compound	space group	case	method	result
cubic spinel zinc gallium oxide	-	-	GGA-PBEsol	directional harmonic mean hole mass ⟨1/mh*⟩⁻¹ 1.620 m_e
SrPbSn2O6	I-42m	+3% biaxial strain in the (100) plane	MN15-L	directional harmonic mean hole mass ⟨1/mh*⟩⁻¹ 1.144 m_e; median ħω of optical transitions 7.865 eV
rhombohedral AlInTe3	No. 160	-	LDA	directional harmonic mean hole mass ⟨1/mh*⟩⁻¹ 0.341 m_e
monoclinic C2H6Mg	No. 14	-	mTASK	directional harmonic mean hole mass ⟨1/mh*⟩⁻¹ 1.535 m_e